First-principles data

α-GeTe (space group R3m), point defect Pt(i); HSE06; minimum Pt–Ge interatomic distance in charge state 0 2.43 Å